DFT results

In$_{2}$H$_{3}$P$_{3}$O$_{9}$ [P6$_{3}$/m, No. 176] / r2SCAN / electron mass (in the ab plane): 0.96 m_e / electron mass (along c): 1.2 m_e
AlAgKF$_{6}$ [C2, No. 5] / r2SCAN / mean spins with what they induce (Ag): 1 μB
Y3IrSn2 [Pnma] / r2SCAN / mean Bader basin volume (Y): 17.7 Å³ / mean Bader basin volume (Ir): 29.4 Å³ / mean Bader basin volume (Sn): 37.3 Å³
Ca2NpVO6 [P21/c] / r2SCAN / mean electron effective mass: 2.60 electron masses
Ga$_{2}$NbHf$_{2}$ [P4/mbm, No. 127] / r2SCAN / log moment slope with log volume: 11.0 / hydrostatic bulk modulus: 136 GPa
C$_{15}$H$_{22}$O$_{3}$ [P1, No. 1] / r²SCAN+rVV10 / mean Bader charge (C): 0.09 e / mean Bader charge (H): 0.10 e / mean Bader charge (O): -1.21 e
MoSeBr$_{3}$ [P2/c, No. 13] / r²SCAN+U+rVV10 / net magnetic moment: 0.00 μB per atom
Ti$_{4}$Ag$_{3}$LaO$_{12}$ [Im$\bar{3}$, No. 204] / r2SCAN / net magnetic moment: 0.10 μB per atom
rhodochrosite (CMnO3) / GW (G0W0@r²SCAN) / calculated least direct gap: 6.44 eV / calculated band gap with spin-orbit coupling: 6.34 eV / quasiparticle weight at valence top: 0.76 / quasiparticle weight at conduction bottom: 0.78
ReCoSr$_{2}$O$_{6}$ [P2$_{1}$/c, No. 14] / r²SCAN+U / Curie temperature: 82 K / mean field temperature: 131 K / Curie Weiss temperature: -117 K / magnon bandwidth: 85 meV / spin wave stiffness: 120 meV Å² / exchange stiffness: 0.78 pJ/m
Ga$_{3}$Ni$_{2}$La$_{2}$ [C2/m, No. 12] / r2SCAN / permittivity at 633 nm (ε1): -1.1 / permittivity at 633 nm (ε2): 20
SmRbCs$_{2}$F$_{6}$ [P2$_{1}$/c, No. 14] / r2SCAN / formation energy: -3.54 eV per atom